Simulation summary

An O atom (neighbours Zn at 2.00 Å (which has 4 O), Zn at 2.00 Å (4 O), In at 2.11 Å (4 O), In at 2.16 Å (5 O); 2.52 Å from the defect) at an O vacancy holding one H (charge +1; as H on metal; the missing O was bonded to 1 In, 1 Ga and 1 Zn; nearest metals Ga at 2.0 Å, In at 2.1 Å, Zn at 2.7 Å, In at 3.1 Å and Ga at 3.4 Å) in a-InGaZnO4 cooled at a rate of 270 × 10¹² K/s was studied in LAK ΔSCF on r2SCAN geometries (remark: not checked against measurements; a learned potential made the glass; without the cell's charged background, about 0.2 eV higher per unit of positive charge), where its core-level O 1s binding-energy shift (relative to its element's mean in the defect-free film) equals 0.48 eV.